Computed values

r2SCAN+rVV10 run on In3Al3As2PBi3 in Cm finished: bulk modulus = 53 GPa